First-principles data

rev-vdW-DF2 gives the reaction cyclo[CH2CH2CH2CH2CH2CH2CH2CH2]* → cyclo[CH2CH2CH2CH2CH2CH2CH2CH]* + H* on Ir(100) (remark: not checked against measurements) a reaction energy with each species adsorbed separately of -0.33 eV.

r2SCAN meta-GGA gives cubic Pt in Fm3̄m (under uniaxial tension along [100], all other stress components relaxed) (remark: a lower, probably false magnetic state was set aside; past the first instability in r2SCAN) an interatomic distance for the most elongated Pt–Pt neighbor pair under 22.5% tensile strain of 3.046 Å, an interatomic distance for the most elongated Pt–Pt neighbor pair under 25% tensile strain of 3.080 Å, an interatomic distance for the most elongated Pt–Pt neighbor pair under 27.5% tensile strain of 3.116 Å, an interatomic distance for the most elongated Pt–Pt neighbor pair under 30% tensile strain of 3.153 Å, an interatomic distance for the most elongated Pt–Pt neighbor pair under 32.5% tensile strain of 3.190 Å and an interatomic distance for the most elongated Pt–Pt neighbor pair under 35% tensile strain of 3.227 Å.

PBEsol ΔSCF on r2SCAN geometries gives the Sr-Y pair (Sr_Hf–Y_Hf) in hafnium zirconium oxide (HfZrO₄) in Pc (polar orthorhombic phase, Hf and Zr in alternate (001) planes, charge -1, atom: Sr with 8 O at 2.33 to 3.00 Å, part of the defect) (remark: such values missed their lab check, which had only other elements) a ΔEB(Sr 3d) relative to Sr_Hf (q = -2) of 1.04 eV.

r2SCAN molecular dynamics predicts that one impact of a neutral 50 eV Ar atom on clean Si(100)-p(2×2) asymmetric-dimer surface after addition of 10.2 Cl/nm² (normal incidence, aimed at a point 0.1 Å from the middle of the widest gap between the top atoms, trajectory passing 0.29 Å from Cl 1.1 Å below the top and 0.60 Å from Si 3.0 Å below the top, slab at 0 K) (remark: the slab is thin for this impact; one trajectory, not a mean) has a residual kinetic energy of the retained atoms when the run ends at 530 fs of 6.91 eV, a change in potential energy ΔU at the end of the trajectory, t = 530 fs of 17.45 eV and an E_diss (damping into the surrounding solid, end of the 530 fs run) of 24.91 eV.